Computed values

We ran r2SCAN ΔSCF on r2SCAN+rVV10 geometries on an Al atom (in C2H6Al; bonded to 2 C, and to 2 O of the surface) of the adsorbed product of the step O-SiMe3* + AlMe3 → O-AlMe2* + SiMe4 (earlier: SiMe3(NMe2) binds at O-H and loses NMe2 as HNMe2) on hydroxylated alpha-phase Al2O3 (0001) with 15.3 × 10¹⁴ bridging OH groups per cm² (coverage 0.73 per nm²) (remark: its lab check passed, but had no case like this; its calibration, in a metal, may not carry over; the product may have lower forms) and found that its Al 2p3/2 core-electron binding energy (CEBE) from the adsorbate-free substrate's vacuum level on a scale anchored to one measured line is 77.24 eV.